rhombohedral GaBP2 in R3m, neutral missing boron atom (V_B), +1.6% equibiaxial strain in (0001) ∥ cubic {111}, supercell size: 28 atoms by LDA → calculated highest occupied to lowest unoccupied eigenvalue gap 0.000 eV